hydroxylated m-HfO2(-111) (terminal OH: 2.3 nm⁻², bridging OH: 2.3 nm⁻²) with 3.1 nm⁻² Br replacing OH, recoil ejection of HfBr from the surface, kick along the outward normal to the group HfBr as a whole with ligands that it shared with its neighbours, which has 5 Hf-O, 1 Hf-Br and 1 Br-Hf bonds to the surface and whose Hf lies 2.05 Å below the highest atom, 1.31 nm² cell at 0 K by r2SCAN molecular dynamics (remark: not checked against measurements) => residual outward E_trans of escaped HfBr2O (est., E_recoil = 23.82 eV) 0.75 eV, residual outward E_trans of escaped HfBr2O (est., E_recoil = 25.54 eV) 2.39 eV, residual outward E_trans of escaped HfBr2O (est., E_recoil = 29.76 eV) 5.95 eV